First-principles data

DFT-r2SCAN predicts that Ga2Ir3Ni3 (Pmmm) has a C44 of 151 GPa, a C55 of 150 GPa and a C66 of 16.3 GPa.